WMgSrBaO₆ (F-43m, cubic), at 7.5 GPa; DD-r²SCANH; calculated bandgap energy: 5.10 eV